First-principles data

Compound, Symmetry, System, Theory, Remark, Result, experimental value
Ru13Ir14, Fm-3m, -, r²SCAN, -, mean surface energy of the equilibrium shape 2.55 J/m²; flatness of the equilibrium shape 1; elongation of the equilibrium shape 1; formation energy of a 5 nm particle 0.289 eV per atom, -
Ti4C3N, R-3m, -, DFT-LDA, -, volume 9.5 Å³ per atom, -
InSn4Te2, R-3m, -, r²SCAN, -, volume 35.5 Å³ per atom, -
LiBiO3, Pnna, -, r²SCAN, -, volume 12.2 Å³ per atom, -
AlAs, Pbam, carriers: holes, "HSE06 with spin-orbit coupling where it matters, at 300 K", -, density-of-states mass of the holes in HSE06 0.63 mₑ, -
Fe3Co, P4/mmm, -, r²SCAN, -, largest atomic moment 2.90 μB; magnetisation 2.50 T; size of the spin polarisation at Fermi level 22 %; lead of parallel spins over the best other order 324.3 meV per magnetic atom, Fe3Co (phase not stated): saturation magnetisation 2.504 T (298 K)
Cu2SiSe3, Cc, (13-1) surface, r²SCAN, may be polar, surface energy 0.39 J/m², -
Zr2Cu2Zn15, R-3m, -, r²SCAN, -, shear modulus 67 GPa; Young's modulus 168 GPa, -
ZrIrHg, Cmcm, (100) slab, DFT-LDA, -, work function 4.60 eV, -
MoSi2O7, Cc, V_{O}⁰ defect, r2SCAN+U, -, change of the net moment by a vacancy 0.00 μB, -
ScFePd2, I4/mmm, (213) surface, r²SCAN, -, surface energy 1.58 J/m², -
La3GeTe2, P-3m1, -, r2SCAN+D4, -, magnetic moment 0.00 μB per atom, -